HISS predicts that a neutral S self-interstitial in Sc₄PSe₂S [P2/m] (32-atom cell) has a DOS within ~0.4 eV of E_F of 0.311 states/eV per atom.
DFT-HSE06 gives a neutral Zr-on-Ag antisite in ScZrIrAg [F-43m] (32-atom cell) a DOS within ~0.4 eV of E_F of 0.602 states/eV per atom.
DFT-PBEsol gives NbAl8 [R3m] (far pair) a DOS within ~0.4 eV of E_F of 0.438 states/eV per atom.
DFT-PBEsol predicts that Ge on the Al site in SrPt₃Al₂ [P6/mmm] (1 in 12) has a DOS within ~0.4 eV of E_F of 0.301 states/eV per atom.
DFT-r2SCAN gives Ca substituting for In in L12 Pt3In [Pm-3m] (1 in 8) a DOS within ~0.4 eV of E_F of 0.687 states/eV per atom.
MS0 predicts that Nb₅Ga₂Sb [I4/mcm] has a DOS within ~0.4 eV of E_F of 0.340 states/eV per atom.
N12 predicts that Co5NiSe8 [I-4m2] has a DOS within ~0.4 eV of E_F of 0.651 states/eV per atom.
DFT-HSE06 predicts that neutral antisite Hf on the Rh sublattice in HfZr₂Rh₂NiAl₃ [Cm] (27-atom cell) has a DOS within ~0.4 eV of E_F of 0.407 states/eV per atom.